DFT results

| Formula | Case | Theory | Remark | Result |
|---|---|---|---|---|
| amorphous SiO<sub>2</sub> surface bearing 4.1 OH per square nanometer | etch step (*O)3SiF + CHF3(g) → (*O)2SiF2 + *OCHF2 (CHF3 breaking the Si-O back bond), attack on the 1.63 Å bond of the Si with pre-reaction bonds to F (1.58 Å) and O (1.60, 1.61, 1.63 Å), in a cell of 1.45 nm² | r2SCAN+rVV10 | one patch of a glass that a learned potential made; one site of one small amorphous model; the reference surface relaxed to a lower form; the saddle may be that of another motion; the surface is metastable, as it has a lower form | Si-F distance at the transition state (a bond that the reaction forms) 1.64 Å; O-C distance at the transition state (a bond that the reaction forms) 2.91 Å; F-C distance at the transition state (a bond that the reaction breaks) 2.52 Å; Si-O distance at the transition state (a bond that the reaction breaks) 1.69 Å |
| Si(100)-(2×1):F with one F on each dimer atom | etch step (*Ge)2SiF2 + HF(g) → (*Ge)SiF3 + *GeH (HF breaking the Si-Ge back bond; once the site has reacted with 1 F2; Ge in place of three of the site's Si neighbours), surface unit cell of 1.18 nm² | r2SCAN+rVV10 | - | Si-F distance at the transition state (a bond that the reaction forms) 1.80 Å; Ge-H distance at the transition state (a bond that the reaction forms) 1.89 Å; F-H distance at the transition state (a bond that the reaction breaks) 1.10 Å; Si-Ge distance at the transition state (a bond that the reaction breaks) 2.86 Å; lower bound on the transition state's imaginary frequency 606 cm-1 |